First-principles data

Ce-doped rutile TiO2 (1 Ce replacing Ti in 16 formula units) (stress-free, space group Cm, the ideal rutile cell's axes a ≤ b) was studied in DFT (PBEsol) (remark: not checked against measurements; the rutile cell can't hold a distortion that may lower it; its symmetry isn't settled), where its cell parameter a equals 4.622 Å, its lattice parameter b equals 4.622 Å, its cell parameter along the c axis equals 2.993 Å, its volume per formula unit equals 31.97 Å³ and its maximum absolute deviation of the lattice angles α, β, γ from 90° equals 0.5 deg.
H in an interstitial position next to a substitutional Mg impurity at the Ti site in anatase (titanium dioxide) (charge 0, spin 1/2, about Cs symmetry, nucleus: O with 2 Ti at 2.06 Å and 1 Mg at 2.18 Å, with the most spin) was studied in DD-PBE0 on HSE06 geometries (remark: this charge is never the stable one), where its ¹⁷O A_iso equals -41.8 MHz, its ¹⁷O anisotropic hfi parameter (A∥ − a)/2 equals -126 MHz, its ¹⁷O quadrupole coupling constant equals -14.2 MHz and its net spin within the atom's Voronoi cell equals 0.860 electrons.